Calculated properties

thermal ALD of TiSi2 on Si/Ti-terminated C54-TiSi2(131) (axes a < b < c) from Ti(CH3)Cl3, then SiHCl3, then H2 (doses: 10 Pa for 2 s then 100 Pa for 10 s then 100 Pa for 10 s, with 5 s purges) was studied in a mean-field microkinetic model on optB88-vdW//rev-vdW-DF2 (worse than guessing on published processes) (remark: this model missed its lab check; growth from the precursor alone may be false; the model has no sink for the precursor's carbon, so any that stays limits growth; some by-products' volatility is assumed; saturation is unsure, as dense layers rebuild the surface; no growth of TiSi2, with solid C favoured; that may be false, as this functional puts deposition too far uphill), where its net Si gain per ALD cycle at a substrate temperature of 100 °C equals 0.00 atoms/nm² and its net Ti gain per ALD cycle at a substrate temperature of 100 °C equals 0.00 atoms/nm².